Computed values

Au2Ta (space group No. 71) by DFT-PBEsol → average volume per atom 16.8 Å^3/atom
Ni3In2Bi (space group P-6m2) by MACE-MPA-0 (machine-learned potential) → average volume per atom 18.4 Å^3/atom
BeCd3S2Se2 (space group R3m), on the lattice of BeZn3S2Se2 by TPSSh → calculated smallest direct gap 2.276 eV
hexagonal Pd2Si, -1% equibiaxial strain in (10-10) by DFT-PBEsol → electronic DOS in a window of about ±0.2 eV centered on the Fermi energy 0.202 states/eV per atom, strain energy per atom 1.695 meV/atom, mean in-plane normal stress in the tension-positive convention -1.994 GPa
alpha′-Ag3In (space group Pm-3m) by optPBE-vdW → elastic stiffness coefficient c44 31.10 GPa, ν_VRH 0.384, polycrystalline longitudinal sound velocity 3.237 km s⁻¹, shear sound speed (polycrystalline) 1.406 km s⁻¹, elastic-constant Debye temperature TD 176.2 K
Cd3Mg2S4Se (space group No. 44) by DFT-HSE06 → mass density 3.938 g/cm3, mean distance to the closest neighbouring atom 2.507 angstrom, lattice constant a 4.142 angstrom, b-axis length 4.149 angstrom, lattice constant c 29.11 angstrom, mean distance d_avg of the 4 nearest atoms from the Cd site 2.566 angstrom
HfCa3GeO7 (space group No. 107) by DFT-r2SCAN → electron effective mass 0.54 m0
TaHf2Se4Te2 (space group No. 12), [010]–[001] shear strain: +1.5% by r²SCAN+D3(BJ) → electronic DOS in a window of about ±0.2 eV centered on the Fermi energy 0.339 states/eV per atom, strain energy per atom 0.576 meV/atom, tangential stress 0.474 GPa
6H-ZnS, +1% equibiaxial strain in (10-10) by vdW-DF → strain energy per atom 1.348 meV/atom, mean in-plane normal stress in the tension-positive convention 1.090 GPa
AlRu2Ti3 (space group No. 123) by r²SCAN+rVV10 → average volume per atom 14.8 Å^3/atom
AgYO2 (space group No. 166) by DFT (LDA) → elastic stiffness coefficient c33 290.2 GPa, elastic stiffness coefficient c44 9.92 GPa, ν_VRH 0.385
HfZrS4 (space group P-3m1) by HSE06+D3(BJ) → calculated smallest direct gap 2.356 eV, mh* (harmonic average over directions) 0.755 m0
MoRu2Ni (space group P4/mmm) by DFT-PBEsol (remark: without LO-TO splitting) → highest-frequency Γ mode without LO–TO splitting 223 cm^-1
Al6Te2Se3S (space group No. 156) by PBEsol+D3 → mh* (harmonic average over directions) 0.323 m0
C20H8Se2 (space group No. 14) by rVV10 → enthalpy of formation 0.00 eV atom⁻¹
Al4SnRhSc (space group No. 123), lattice fixed to that of ScRhGaAl4 by DFT-r2SCAN → mean distance to the closest neighbouring atom 2.599 angstrom, mean distance d_avg of the 12 nearest atoms from the Sn site 2.931 angstrom
C18H10Cl2 (space group No. 2), at a pressure of 4 GPa by r²SCAN+rVV10 → mh* (harmonic average over directions) 1.881 m0
MoTiSi6C8 (space group No. 160), at a pressure of 10 GPa by DFT-r2SCAN → calculated Eg 0.00 eV
LuLaO3 (space group No. 156), -1.5% uniaxial strain parallel to [11-20] by DFT-PBEsol → average volume per atom 14.3 Å^3/atom
Cu3PtY2La2 (space group No. 25), Pmm2-ordered, unlike-pair fraction 50% by MACE-MPA-0 (machine-learned potential) → total energy with respect to the Pmm2 configuration with 75% unlike-atom pairs 3.282 meV/atom
MoV2S2Se4 (space group No. 156) by DFT (LDA) → electronic DOS in a window of about ±0.2 eV centered on the Fermi energy 0.681 states/eV per atom, maximum spin magnetic moment on a single atom 0.001 μ_B, spin polarization ratio near the Fermi energy -6.07 %
NpCl3 (space group P63/m), +0.5% uniaxial strain along [0001] by AM05+U → maximum spin magnetic moment on a single atom 4.042 μ_B, strain energy per atom 0.090 meV/atom, tension-positive uniaxial stress 0.228 GPa
ZnCo2Y3 (space group No. 123) by DFT-PBEsol → bulk modulus 83 GPa
Mo2Lu2C3 (space group No. 12), -1.5% equibiaxial strain in (001) by DFT-r2SCAN → electronic DOS in a window of about ±0.2 eV centered on the Fermi energy 0.288 states/eV per atom, strain energy per atom 7.875 meV/atom, mean in-plane normal stress in the tension-positive convention -5.754 GPa
NiCr3Na4O8 (space group No. 10) by DFT-r2SCAN → maximum spin magnetic moment on a single atom 2.850 μ_B
CuLaGe (space group No. 187) by DFT-PBEsol → mass density 7.158 g/cm3, mean distance to the closest neighbouring atom 2.684 angstrom, lattice constant a 4.203 angstrom, lattice constant c 4.171 angstrom, mean distance d_avg of the 12 nearest atoms from the La site 3.200 angstrom
La4Ir3Zn (space group Pmm2), +3% uniaxial strain along [100] by SG4 → electronic DOS in a window of about ±0.2 eV centered on the Fermi energy 0.657 states/eV per atom, strain energy per atom 3.683 meV/atom, tension-positive uniaxial stress 1.645 GPa
Co3AgCu4 (space group Cm), +3.38% shear strain between [100] and [010] by DFT-PBEsol → net magnetic moment μ 0.60 μB/atom
CSe2 (space group No. 136), P = 0.5 GPa, initial space group P42/mnm by r²SCAN+D3(BJ) → average volume per atom 28.5 Å^3/atom
SrIrNi (space group Imma), -1.6% uniaxial strain along [100] by DFT-HSE06 → average volume per atom 17.7 Å^3/atom
NiCoVSi3 (space group No. 160), +2.25% uniaxial strain parallel to [1-100] by DFT-PBEsol → strain energy per atom 5.367 meV/atom, tension-positive uniaxial stress 5.882 GPa
CO (space group No. 62), at a pressure of 0.5 GPa by r²SCAN+D3(BJ) → average volume per atom 18.0 Å^3/atom